Simulation summary

freestanding (101)-oriented ZrO₂ thin film 8 cation layers thick, cut from the ferroelectric orthorhombic Pca2_1 phase, [001] polar axis, added O coverage of 3 per 37 Å² on each face, bound as peroxide
functional: r²SCAN+rVV10
remark: not checked against measurements
average bond length of 3-fold coordinated O at the negative polar surface: 2.08 Å
mean Bader charge on O atoms coordinated to 3 cations on the negatively poled surface: -1.28 e
mean bond length of peroxide O bound to 1 cation (at the polarization's negative face): 2.03 Å
mean Bader charge of peroxide O bound to 1 cation (at the polarization's negative face): -0.56 e
mean bond length of peroxide O bound to 2 cations (at the polarization's negative face): 2.21 Å
mean Bader charge of peroxide O bound to 2 cations (at the polarization's negative face): -0.66 e

freestanding (011)-oriented HfO₂ thin film 8 cation layers thick, cut from the ferroelectric orthorhombic Pca2_1 phase, polar direction [001], 1×2 periodicity, adsorbed F⁻ (positive face) and F substituting for lattice O (negative face), each at 3 per 74 Å² cell
functional: r²SCAN+rVV10
remark: not checked against measurements; it may have no barrier to the lower form; only metastable
average bond length of 3-fold coordinated O at the negative polar surface: 2.10 Å
mean Bader charge on O atoms coordinated to 3 cations on the negatively poled surface: -1.30 e

a free-standing (-111) film of 5 cation layers cut from monoclinic (P21/c) Hf0.5Zr0.5O2, Hf and Zr in alternate planes, with 6 H2O taken up on each face per 44 Å² cell
functional: r²SCAN+rVV10
remark: not checked against measurements; some molecules are loosely bound and turn easily; sensitive to the arrangement of H
mean bond length of oxygen with 3 cation neighbours on the face of higher vacuum level E_vac: 2.12 Å
average Bader charge of O bonded to 3 cations at the surface with the higher vacuum level: -1.31 e
mean bond length of oxygen with 4 cation neighbours on the face of higher vacuum level E_vac: 2.18 Å
average Bader charge of O bonded to 4 cations at the surface with the higher vacuum level: -1.35 e
average bond distance d_avg on the higher-vacuum-level face for OH coordinated by 1 cation: 2.20 Å
avg. Bader charge of 1-fold cation-coordinated OH on the slab face with higher E_vac: -0.70 e